Calculated properties

1. Ba2AgAuBi2(11-20) surface [P-6m2], d_slab = 10.0 Å: SevenNet-0 (machine-learned potential) surface energy per unit area 0.39 J m-2
2. HfZrO4 [Pmmn], (100) surface, 5.4 Å film: r2SCAN CBM depth below vacuum 1.87 eV
3. YSc2In2N5(010) surface [Immm], d_slab = 9.3 Å: PBE CBM depth below vacuum 3.03 eV
4. SnGeS3Se [P1]: r2SCANh calculated widest band gap in the vicinity of the Fermi level 2.943 eV, calculated E_LUMO − E_HOMO 2.943 eV
5. Fe2Pt8Co5Ni [I-42m]: LDA (remark: doubtful: it includes the strain energy of another functional's geometry) ΔE_mix vs. P-4m2 FePt4Ni3 and P-4m2 FePt4Co3 0.004 meV atom⁻¹
6. ZrO2, film, in (010) orientation,, thickness ≈ 8 Å, Sn substituted for the outermost Zr: PBE CBM depth below vacuum 4.13 eV
7. Zn5S4Te [I-4m2]: PBEsol calculated band gap 1.02 eV
8. MgCd2ZnTe4(010) surface [Cm], d_slab = 11.5 Å: PBE ionization potential (IP) 5.38 eV